Simulation summary

Q: What does r2SCAN+SOC give for hole carriers in β-Li₂TiO₃?
A: The S at carrier concentration 1e+18 cm⁻³ and T = 300 K is 709 μV/K, the S at carrier concentration 1e+19 cm⁻³ and T = 300 K is 511 μV/K, the S at carrier concentration 1e+20 cm⁻³ and T = 300 K is 314 μV/K and the S at carrier concentration 1e+21 cm⁻³ and T = 300 K is 132 μV/K.

Q: What does r2SCAN+rVV10 give for La₂TeS₂ in Immm (at T = 300 K)?
A: The κ_L,a is 4.2 W/(m K), the lattice thermal conductivity along the b axis is 3.4 W/(m K) and the κ_L,c is 2.0 W/(m K).

Q: What does DFT-HSE06 give for AgNiCrF6 in P-31c?
A: The clamped-ion dielectric permittivity ε(∞) is 2.41, the refractive index is 1.55, the refractive index anisotropy (Δn) is 0.051, the below-bandgap Fresnel reflectance is 0.047 and the electronic polarisability is 9.31 Å³ per formula unit.

Q: What does DFT-r2SCAN give for Na₂Ga₂GeS₆ in Fdd2?
A: The wavenumber of the highest-lying longitudinal polar phonon is 417 cm⁻¹.

Q: What does DFT-r2SCAN give for Ag₃AsO₄ in R3c?
A: The c_V(298 K) is 0.355 kJ/(kg K).

Task: estimate the DFT-r2SCAN result for Na₃BeAlSi₂O₈ in P2₁2₁2 (at T = 300 K).
Answer: median mean free path (MFP) of heat-conducting phonons 47 nm, κ-weighted median phonon speed 3.8 km/s and median lifetime of the phonons responsible for heat conduction 9.7 ps

Task: estimate the DFT-r2SCAN result for CaMg₅S₆ in C2/m (at T = 600 K).
Answer: phonon thermal conductivity in the a direction inside one 100 nm grain 2.8 W/(m K), intragranular κ_lat along the b axis (grain size 100 nm) 2.6 W/(m K) and lattice thermal conductivity along the c axis within a single 100 nm grain 2.8 W/(m K)

Task: estimate the DFT-r2SCAN result for palmierite-type Ba3Nb2O8 in R-3m.
Answer: incompressibility 70 GPa

Q: What does DFT-r2SCAN give for Ru₂Al₃ in I4/mmm (remark: without LO-TO splitting)?
A: The maximum zone-center phonon frequency (no LO-TO splitting) is 413 cm⁻¹.

Task: estimate the DFT-r2SCAN result for ErPdSb in F-43m (remark: signs depend on the cell's orientation).
Answer: piezoelectric polarisation per unit strain, e14 0.33 C m⁻²

Q: What does r2SCAN and r2SCAN+rVV10 give for BaLa₂Se₄ in I4̄2d (remark: signs depend on the cell's orientation)?
A: The r41 Pockels coefficient is -1.16 pm/V and the r63 Pockels coefficient is -0.10 pm/V.

Q: What does HSE06+SOC give for holes in LaAg(CO3)2 in C2/c (remark: The holes are so heavy that they may hop rather than move in bands, which the calculation assumes)?
A: The S at carrier concentration 1e+18 cm⁻³ and T = 900 K is 831 μV/K, the S at carrier concentration 1e+19 cm⁻³ and T = 900 K is 632 μV/K, the S at carrier concentration 1e+20 cm⁻³ and T = 900 K is 433 μV/K and the S at carrier concentration 1e+21 cm⁻³ and T = 900 K is 230 μV/K.